Computed values

| Formula | System | Functional | Remark | Result |
|---|---|---|---|---|
| the reactant complex of the gas-phase ligand exchange Mo((CH3)3CN)2Cl2 + SiH3N(CH3)2 → Mo((CH3)3CN)2(N(CH3)2)Cl + SiH3Cl | singlet | ωB97X-D3(BJ) | - | entropy relative to the separated reactants at 298 K and 1 bar -212.7 J/(mol K); overall charge on the first reactant's atoms by Hirshfeld (stockholder) partitioning -0.06 e |
| gas-phase abstraction Rh(EtCp)(CO)2 + O → Rh(cyclo[C(CHCH3)CHCHCHCH])(CO)2 + OH | - | r2SCAN-D4//ωB97X-D3(BJ) | the same calculation in ωB97M-V missed its lab check on activation energies | H(TS) − H(separated reactants) at 298 K on the triplet (S = 1) surface -86.6 kJ mol⁻¹ |